monoclinic I1 Se2 in #12 by SevenNet-l3i5+D3(BJ) (machine-learned potential) → volume 27.9 Å³/atom